lanthanum oxide (LaO3) (Cmcm, #63), (001) surface plane, t_film = 6.2 Å by HSE06 hybrid DFT (remark: doubtful: it includes the strain energy of another functional's geometry) → surface energy γ 0.69 J/m2
scandium aluminum niobium oxide (Sc2AlNbO7) (Cm, #8) by SevenNet-l3i5 (machine-learned potential) → ΔH_f -3.09 eV atom⁻¹
Sc-Ti-In compound ScTi3In3 (P6_3/m, #176), (0001) surface plane, t_film = 11.7 Å by HISS → work function 4.09 eV
Ag2O6PV (C2/m, #12), Ta substituting for vanadium (Ta_V), on 1 of 4 sublattice sites by DD-r2SCANH → computed largest eigenvalue gap in the neighborhood of the Fermi level 3.296 eV, computed energy gap between occupied and unoccupied states 3.296 eV
mercury zinc sulfide (Hg3ZnS4), (010) film, around 8 Å in thickness, indices relative to the ordered structure's axes by HSEsol → computed E_gap 1.88 eV
Co-Pd-Ni compound CoPd3Ni4 (C2/m, #12), Zn substituting for Co (ZnCo), on 1 of 4 sublattice sites by r2SCAN meta-GGA → substitution energy E_sub -0.72 eV
Mg-Ag-In compound Mg8Ag2In (Imm2, #44), (010) surface plane, t_film = 7.1 Å by HSE06 hybrid DFT → work function 3.58 eV
Au-Cu-In compound Au8CuIn2 (Immm, #71), neutral Au on the In site (AuIn), simulation box of 33 atoms by r2SCAN meta-GGA → density of states within about 0.4 eV of the Fermi energy 0.300 states/eV per atom